* Ag3ZrBr8 (R-3m): r²SCAN+rVV10 minimum zirconium–bromine bond distance d_min 2.64 angstrom, minimum silver–bromine bond distance d_min 2.66 angstrom